Simulation summary

F diffusion along the W Σ13(510)[001] symmetric tilt GB (bcc) by RPBE (remark: the same calculation in r2SCAN missed its lab check) -> relative energy of substitutional F, referenced to the most stable F state there 0.17 eV, energy of interstitial F above the most favourable F configuration there 0.00 eV